Q: What does evGW0@r2SCAN give for Cd2HgSTe2 (space group Imm2)?
A: The theoretical band-gap energy is 0.8 eV.

Task: estimate the DFT (LDA) result for ordered Na₀.₅Cs₀.₅SrCl₃ (space group R3, no. 146).
Answer: theoretical band-gap energy 4.7 eV

Task: estimate the DFT-HSE06 result for PdGa (space group P213) (on the lattice of PdAl).
Answer: theoretical band-gap energy 0.0 eV

Q: What does SCAN0 give for Cs₃Ag₂Cl (space group P4/mmm, no. 123)?
A: The theoretical band-gap energy is 1.2 eV.

Task: estimate the GW (G₀W₀@HSE06) result for ordered InP₀.₆As₀.₂Sb₀.₂ (space group Cm, no. 8) ((001) plane strained biaxially by +1.5%).
Answer: theoretical band-gap energy 0.7 eV

Q: What does HSE12 give for TiNbAl₄ (space group Amm2, no. 38)?
A: The theoretical band-gap energy is 0.0 eV.

Q: What does DFT-r2SCAN give for RhCu₂Al₄ (space group Cmmm, no. 65)?
A: The theoretical band-gap energy is 0.0 eV.

Q: What does DFT-HSE06 give for SeO2 (space group Fdd2)?
A: The theoretical band-gap energy is 4.0 eV.